Calculated properties

1. amorphous SiO2 surface with an OH density of 4.1 nm⁻², reaction O-[C6H15Si]* + MoCl5 → O-MoCl4* + [C6H15Si]Cl at a full inhibitor layer of (tert-butyl)(dimethylamino)dimethylsilane (bound by SiMe2(tBu)(NMe2) + H* → SiC6H15* + C2H7N; 2.1 per nm²), less one molecule per cell,, 1.45 nm² supercell, gas pressure 10 Pa: transition-state theory on optB88-vdW//r2SCAN+rVV10 (remark: not checked against measurements; one patch of a glass that a learned potential made; the slab has a lower form; with estimated vibrations) log10 of the first-order rate constant for reaction of the adsorbed species, in s⁻¹, at 400 °C -0.1
2. OH-terminated amorphous InGaZnO4 (6.9 OH nm⁻²), C atom (bonded to 3 H and N; one of 8 alike) of intact adsorbed Sn(NMe2)4, adsorbate coverage of 0.86 per nm²: r2SCAN ΔSCF on r2SCAN+rVV10 geometries (remark: not checked against measurements; one small patch, and a learned potential made the glass; the surface is metastable, as it has a lower form; at best metastable, as a reacted form is lower) C 1s BE shift vs. C bonded to 3 H and N in Sn(NMe2)4(g) -0.41 eV, initial-state contribution to the C 1s core-level shift relative to C bonded to 3 H and N in gas-phase Sn(NMe2)4 0.83 eV, final-state (screening) part of the C 1s shift (relative to C bonded to 3 H and N in gaseous Sn(NMe2)4) -1.24 eV